Calculated properties

1. Ge2LiRbS5 (space group P2221): r2SCAN+rVV10 calculated energy band gap 2.35 eV
2. La2NiRhO6 (space group C2/m): r2SCAN+U E_form -2.50 eV per atom
3. Lu5Pt3 (space group P63/mcm): DFT-r2SCAN E_form -1.11 eV per atom
4. Cl2NbSTe (space group Cm): DFT-r2SCAN calculated band gap of the free-standing monolayer 1.35 eV